With PBE0-D3(BJ)//ωB97X-D3(BJ), we obtain for the gas-phase dissociative electron attachment e⁻ + CClBr2I → CBr2I + Cl⁻ (remark: not checked against measurements) a thermochemical threshold energy at 0 K of -0.75 eV. Calculations on dissociative electron capture by gaseous CH2FO to give HCHO + F⁻ (parent molecule: fluoromethoxy radical) with B2GP-PLYP-D3(BJ)//ωB97X-D3(BJ) (remark: not checked against measurements) yield a thermochemical threshold energy at 0 K of -1.59 eV. Calculations on the dissociative (e,2e) reaction of gas-phase LuOF leading to neutral LuO and the F⁺ ion with PBE0-D3(BJ)//ωB97X-D3(BJ) (remark: not checked against measurements) yield a thermochemical threshold energy at 0 K of 22.97 eV. Calculations on the gas-phase dissociative electron attachment e⁻ + BMe2(OiPr) → BMe(OiPr)⁻ + CH3 with B2GP-PLYP-D3(BJ)//ωB97X-D3(BJ) (remark: not checked against measurements) yield a thermochemical threshold energy at 0 K of 4.19 eV. With r2SCAN-D4//ωB97X-D3(BJ), we obtain for the gas-phase dissociative ionization e⁻ + GaMe(NH2)2 → Ga(NH2)2 + CH3⁺ + 2 e⁻ (remark: not checked against measurements) a thermochemical threshold energy at 0 K of 13.23 eV. With ωB97M-V//ωB97X-D3(BJ), we obtain for dissociative electron capture by gaseous MoF2Cl2 to give MoFCl2⁻ and atomic fluorine (remark: not checked against measurements) a thermochemical threshold energy at 0 K of 2.41 eV. Calculations on the gas-phase dissociative electron attachment e⁻ + AlH3(NHMe2) → AlH3⁻ + HNMe2 with B2GP-PLYP-D3(BJ)//ωB97X-D3(BJ) (remark: not checked against measurements) yield a thermochemical threshold energy at 0 K of 1.08 eV. With ωB97M-V//ωB97X-D3(BJ), we obtain for the gas-phase dissociative ionization e⁻ + Ru(EtCp)Et(CO) → Ru(EtCp)(CO)⁺ + C2H5 + 2 e⁻ (remark: not checked against measurements) a thermochemical threshold energy at 0 K of 9.15 eV. Calculations on the gas-phase dissociative electron attachment e⁻ + RhMe(CO)2 → Rh(CO)2 + CH3⁻ with ωB97M-V//ωB97X-D3(BJ) (remark: not checked against measurements) yield a thermochemical threshold energy at 0 K of 2.23 eV. Calculations on the gas-phase dissociative ionization e⁻ + WO2H2 → WO2H⁺ + H + 2 e⁻ with CCSD(T)//ωB97X-D3(BJ) (remark: not checked against measurements; some of this molecule's thresholds have a large triples correction) yield a thermochemical threshold energy at 0 K of 12.31 eV. With ωB97M-V//ωB97X-D3(BJ), we obtain for the dissociative (e,2e) reaction of gas-phase IrBr4 leading to neutral IrBr3 and the Br⁺ ion (remark: not checked against measurements; a ground state's spin is unsure) a thermochemical threshold energy at 0 K of 13.38 eV. With B2GP-PLYP-D3(BJ)//ωB97X-D3(BJ), we obtain for the gas-phase dissociative electron attachment e⁻ + Sn(nBu)Cl3 → SnCl3⁻ + nBu (remark: not checked against measurements) a thermochemical threshold energy at 0 K of -1.27 eV.